Calculated properties

Task: estimate the SevenNet-l3i5+D3(BJ) (machine-learned potential) result for PbSnCs2Cl3Br3 (space group Pm, No. 6) (under an applied pressure of 3 GPa).
Answer: average volume per atom 32.4 Å^3/atom

Q: What does DFT-LDA give for VBrCl (space group Cm, No. 8) (under an applied pressure of 0.5 GPa)?
A: The largest single-site spin moment (m_max) is 2.497 μB.